## LaB2O4Br in P-1
MACE-MPA-0 (machine-learned potential) results
bulk modulus: 66 GPa

## Ga4Al3N4P3 in Cm
PET-MAD-S 1.6+D3(BJ) (machine-learned potential) results
bulk modulus: 137 GPa

## ferroelectric NbLiO3 in R3c
DFT-PBE results
bulk modulus: 103 GPa
experimental value: bulk modulus = 112 GPa

## Au5CuSn6 in P-3m1
PET-OMAD-S (machine-learned potential) results
bulk modulus: 85 GPa

## Pt3Pd3Fe2 in Fmm2
EAM (force field) results
bulk modulus: 244 GPa

## ordered Sn0.5Ge0.5TiO4 in Pmmm
DFT-PBEsol results
bulk modulus: 217 GPa

## InAl2P2As in P3m1
DFT (LDA) results
bulk modulus: 78 GPa

## SnTaBa2O6 in Fm-3m
MACE-MPA-0 (machine-learned potential) results
bulk modulus: 91 GPa

## ordered Hf0.5Zr0.5Si in P21/m
MACE-MPA-0 (machine-learned potential) results
bulk modulus: 152 GPa

## ordered LiBr0.75Cl0.25 in Pm-3m
DFT (LDA) results
bulk modulus: 35 GPa

## MgHf2N3I in P4/mmm
PET-OMat-S (machine-learned potential) results
bulk modulus: 114 GPa

## Zn2Hg3CdTe6 in P1
Stillinger-Weber (force field) results
bulk modulus: 46 GPa

## Pd2InSb in Pmn21
PET-OMat-S (machine-learned potential) results
bulk modulus: 91 GPa

## Nb2ScYO8 in P2
SevenNet-0+D3(BJ) (machine-learned potential) results
bulk modulus: 102 GPa

## Cs6OBrCl3 in R-3c
DFT-PBEsol results
bulk modulus: 12 GPa

## CuCoSi4 in R-3m
DFT-PBE results
bulk modulus: 135 GPa